Simulation summary

1. cubic perovskite calcium titanium oxide: DFT (PBE) shear modulus (Hill average) 103.5 GPa, Young's modulus (Hill average) 259.8 GPa, elastic constant C11 335.4 GPa, elastic constant C12 97.79 GPa, elastic constant C44 94.35 GPa [experimental value: CaTiO3 (perovskite, Pnma): shear modulus = 104 GPa (isotropic aggregate value)]
2. B20 RuGe (P213), (001) surface plane, film thickness 7.2 Å: DFT (LDA) (remark: doubtful: it includes the strain energy of another functional's geometry) surface energy 2.05 J/m2